With HSE06 hybrid DFT, we obtain for rhombohedral neodymium aluminum oxide (remark: 4f levels left out) a calculated bandgap of 5.74 eV.

With r2SCAN meta-GGA, we obtain for Zr3NbC4 [R-3m] a second-highest principal plasma energy divided by the highest of 1, an integrated solar absorptance A_sol of an optically flat surface of 53 %, a visible light transmittance of a film 10 nm thick of 32 %, a localized surface plasmon resonance quality factor −ε_1/ε_2 at 633 nm of 0.00, an optical reflectivity at a wavelength of 633 nm of 41 % and a 633 nm reflectivity contrast between light polarizations of 2 points.

Calculations on AgIn2PSe2 [I-4m2] with r2SCAN meta-GGA yield a r2SCAN electron-phonon coupling constant λ at a doping of 0.1 holes per atom of 0.29, a r2SCAN logarithmically averaged phonon energy ħω_log at a doping of 0.1 holes per atom of 8.8 meV, a r2SCAN-based critical temperature for superconductivity in anisotropic theory under p-type doping of 0.1 holes per atom of 0.0 K and a superconducting critical temperature T_c at a hole concentration of 0.1 per atom in r2SCAN of 0.0 K.

With r2SCAN meta-GGA, we obtain for Sc4C3 [I-43d] an E_form of -0.64 eV per atom.

With BSE on r2SCAN, we obtain for Cu2ZnSiSe2S2 [C2] a X-ray linear dichroism (XLD) at the sulfur K edge of 0.18 Mb and a BSE core-exciton binding energy of the first S K-edge peak of -0.7 eV.

Calculations on SmNi2Ge2 [I4/mmm] with r2SCAN meta-GGA yield a cell volume per atom of 16.3 Å3/atom.

With r2SCAN, from the optical spectrum, we obtain for PrNiSb [P6_3/mmc] a Drude plasma frequency of 2.74 eV.

Calculations on Sr2Pd7ZnP3 [I-4m2] with linear response in r2SCAN yield a total EPC strength of 0.35.

Calculations on V2O3F3 [P1] with r2SCAN+U yield a net magnetic moment μ of 0.00 μB/atom.

Calculations on the La3SnTe2(131) surface [C2/c] with r2SCAN+rVV10 yield an electron work function of 3.16 eV.

With r2SCAN meta-GGA, we obtain for the (10-10) surface of BaCeN2 [P63/mmc] an E_vac − E_VBM of 2.04 eV.

With r2SCAN meta-GGA, we obtain for the CdBeS2(110) surface [I-42d] an E_surf of 0.54 J m-2.

Calculations on CaZnFe2Ti4O12 [Immm] (double counting: following, bands: pbesol, kelvin: 600, wavelength: 633) with PBEsol+DMFT at 600 K with no U on the anions, paramagnetic, at long wavelengths yield a long-wavelength refractive index from DMFT of 2.788.

Calculations on the (01-12) surface of Ca3Au4 [R-3] with r2SCAN+rVV10 yield an E_surf of 0.95 J m-2.

Calculations on Mg6Se5S [C2/m] with Boltzmann equation in the hybrid HSE06 yield a κ_ph anisotropy ratio (max/min, 300 K, HSE06-BTE) of 1.42, a lattice thermal conductivity along the least conductive direction at room temperature (BTE, HSE06) of 3.54 W/mK, a mode-averaged phonon linewidth normalized by frequency at room temperature with the HSE06 hybrid functional of 3.5 % and a HSE06-BTE ⟨κ_l⟩ at room temperature of 4.29 W/mK.

With r2SCAN+rVV10, we obtain for K2AuBi [Cmcm] a B_0 of 19 GPa.